DFT results

a Zn4S3Se(11-20) slab (P3m1) (5.7 Å thick film) was studied in PET-OMat-S+D3(BJ) (machine-learned potential), where its surface energy per unit area equals 0.60 J/m².
Within MACE-MPA-0 (machine-learned potential), the (11-20) surface of TaPbS2 (P63/mmc) (4.9 Å film) is found to have a surface energy per unit area of 0.99 J/m².